Calculated properties

At the r²SCAN level, the (001) surface of Mn2Pt5Ga (Pbam) shows a surface energy of 1.9 J/m².
According to r²SCAN, a Zn3MnS4(100) slab (P-4m2) has a surface energy of 0.6 J/m².
In experiments on Cu3SbS4 (I-42m), the band gap is 0.74 eV (famatinite, 298 K). According to HSE06, famatinite Cu3SbS4 has a calculated least direct gap of 0.42 eV.
At the r2SCAN+U level, MgTi3O6 (R-3) shows a largest atomic moment of 0.45 μB, a magnetisation of 0.00 T and a lead of parallel spins over the best other order of -23 meV per magnetic atom.